First-principles data

## Sr<sub>3</sub>Rh<sub>2</sub>Sb<sub>3</sub> (Cmcm)
r2SCAN+rVV10 results
electrons per atom (filled shells, Rh 4d): 8.6
band centre from the Fermi level (filled shells, Rh 4d): -2.13 eV
electrons per atom (filled shells, Sb 5s): 1.7
band centre from the Fermi level (filled shells, Sb 5s): -9.51 eV
electrons per atom (filled shells, Sb 5p): 4.0
band centre from the Fermi level (filled shells, Sb 5p): -2.80 eV

## Lu<sub>3</sub>Pd<sub>4</sub> (R-3)
DFT-r2SCAN results
permittivity at 633 nm (ε1): -5.4
permittivity at 633 nm (ε2): 9.8

## NaH<sub>2</sub>AsO<sub>4</sub>·H<sub>2</sub>O (P2<sub>1</sub>/m)
r2SCAN+rVV10 results
energy above hull: 0.0 meV/atom
cohesive energy: 3.88 eV/atom
density: 2.74 g/cm³
experiment: NaH2AsO4(H2O) (phase not stated): density = 2.535 g/cm³ (given as specific gravity)

## Ca2Ru2Si2C (C2/m)
DFT-r2SCAN results
permittivity at 633 nm (ε1): 5.5
permittivity at 633 nm (ε2): 13

## Mg<sub>2</sub>AuAl (P6<sub>3</sub>/mmc)
DFT-r2SCAN results
quadrupole coupling size (Al): 16.5 MHz
highest NQR line (Al): 4.94 MHz

## C18H12N2NiS2 (P21/c)
r2SCAN+rVV10 results
other spins edge below the valence band top: 0.56 eV
other spins edge above the conduction band bottom: 0.28 eV

## Sr<sub>2</sub>Rh<sub>5</sub>Zn<sub>12</sub> (R-3m)
DFT-r2SCAN results
resistivity times mean free path along worst axis: 22.4 ×10⁻¹⁶ Ω m²

## Na2CdCoO4 (I-4)
r2SCAN+U results
largest spin moment within a sphere: 2.18 μB

## NbV<sub>4</sub>Ga (Cmmm)
DFT-r2SCAN results
shear modulus: 66.3 GPa
Young's modulus: 169 GPa
Poisson ratio: 0.27
density: 6.93 g/cm³
hydrostatic bulk modulus: 123 GPa
universal anisotropy index: 0.49

## MnCo<sub>6</sub>Al<sub>5</sub> (Cmmm)
DFT-r2SCAN results
nearest neighbours (Co–Al): 2.45 Å
nearest neighbours (Mn–Co): 2.46 Å

## Cs2CoPu3O12 (R-3m)
DFT-r2SCAN results
formation energy: -2.31 eV per atom

## Ni<sub>3</sub>Cu (Pmm2)
DFT-r2SCAN results
nearest neighbours (Cu–Cu): 2.46 Å
nearest neighbours (Ni–Ni): 2.46 Å

## Ba<sub>2</sub>TaO<sub>5</sub> (Pnma)
DFT-r2SCAN results
electron density of states mass: 4.6 m_e
effective density of conduction states at 300 K: 2.5e+20 per cm³
distance to the next conduction band of its spin: 0.00 eV
distance to the conduction bottom of the other spin: 3.99 eV
hole mass: 3.7 m_e
hole density of states mass: 3.7 m_e

## Sr2Cu4AgSb3 (P-4m2)
DFT-r2SCAN results
formation energy: -0.47 eV per atom

## NiIBr<sub>4</sub> (C2/c)
r2SCAN+U+rVV10 results
net magnetic moment: 0.17 μB per atom

## Ni(NO<sub>3</sub>)<sub>2</sub>·4H<sub>2</sub>O (P-1)
r2SCAN+U+rVV10 results
mean electron effective mass: 5.50 electron masses

## Cu2FeScO4 (P-3m1)
r2SCAN+U results
electron density of states mass: 20 m_e
effective density of conduction states at 300 K: 2.2e+21 per cm³
distance to the next conduction band of its spin: 0.00 eV
hole mass: 3.9 m_e
hole density of states mass: 8.2 m_e
effective density of valence states at 300 K: 5.9e+20 per cm³

## Au<sub>2</sub>ZnGa (P4/mmm)
DFT-r2SCAN results
states at Fermi level with spin-orbit coupling: 0.27 per eV per atom

## Cs<sub>5</sub>Au<sub>4</sub>F (I4)
DFT-r2SCAN results
volume: 43.2 Å³ per atom

## Y6MgIn5 (Cmmm)
DFT-r2SCAN results
plasma frequency: 2.80 eV
rms Fermi velocity: 4.03 ×10⁵ m/s
resistivity times mean free path: 28.0 ×10⁻¹⁶ Ω m²
lowest plasma frequency: 2.39 eV
highest plasma frequency: 3.00 eV
resistivity times mean free path along best axis: 23.7 ×10⁻¹⁶ Ω m²

## SrMgSbI (R-3m)
r2SCAN+rVV10 results
mean Bader basin volume (Sr): 20.7 Å³
mean Bader basin volume (Mg): 7.7 Å³
mean Bader basin volume (Sb): 57.1 Å³
mean Bader basin volume (I): 55.9 Å³

## CsPuTeO<sub>6</sub> (Imma)
DFT-r2SCAN results
electron density of states mass: 5.2 m_e
effective density of conduction states at 300 K: 3e+20 per cm³
distance to the next conduction band of its spin: 0.28 eV
hole mass: 4.8 m_e
hole density of states mass: 5.0 m_e
effective density of valence states at 300 K: 2.8e+20 per cm³

## TmRh2Si2 (I4/mmm, #139)
DFT-r2SCAN results
remark: metallic, and in good metals electrons carry most of the heat
bulk over shear modulus: 1.80
longitudinal sound speed: 5.77 km/s
transverse sound speed: 3.26 km/s
mean sound speed: 3.62 km/s
Debye temperature: 429 K
minimum lattice thermal conductivity: 1.1 W/(m K)

## LaAuCd (P-62m)
DFT-r2SCAN results
resistivity times mean free path along worst axis: 18.8 ×10⁻¹⁶ Ω m²

## RbNaSe (P4/nmm)
r2SCAN+rVV10 results
bulk over shear modulus: 2.00
longitudinal sound speed: 3.34 km/s
transverse sound speed: 1.83 km/s
mean sound speed: 2.04 km/s
Debye temperature: 195 K
minimum lattice thermal conductivity: 0.40 W/(m K)

## Ba<sub>2</sub>YInTe<sub>5</sub> (Cmc2<sub>1</sub>)
r2SCAN+rVV10 results
field gradient Vzz (Y): 1.32 ×10²¹ V/m²
field gradient's asymmetry (Y): 0.26
field gradient Vzz (In): 8.17 ×10²¹ V/m²
field gradient's asymmetry (In): 0.93
quadrupole coupling size (In): 153 MHz
highest NQR line (In): 23.5 MHz

## Mg<sub>8</sub>Mn (I4/mmm)
DFT-r2SCAN results
field gradient Vzz (Mn): -0.02 ×10²¹ V/m²

## CaScBi (I4/mmm)
r2SCAN+rVV10 results
mean Bader basin volume (Ca): 15.9 Å³
mean Bader basin volume (Sc): 19.6 Å³
mean Bader basin volume (Bi): 50.2 Å³

## Ba<sub>4</sub>YFe<sub>3</sub>O<sub>12</sub> (P-1)
r2SCAN+U shifted to the HSE06 gap results
refractive index at 589 nm (at 45° from b): 2.44
refractive index at 589 nm (at 12° from a): 2.46
refractive index at 589 nm (at 3° from c): 2.91

## ordered InSb<sub>0.5</sub>P<sub>0.5</sub> (P-4m2)
r2SCAN+rVV10 results
formation energy: -0.23 eV per atom

## K<sub>2</sub>U<sub>2</sub>TiTe<sub>6</sub> (C2/m)
r2SCAN+rVV10 results
magnetisation: 0.18 T
spin polarisation at Fermi level: 100 %

## BaAu<sub>3</sub>Al (Immm)
DFT-r2SCAN results
quadrupole coupling size (Al): 4.60 MHz
highest NQR line (Al): 1.38 MHz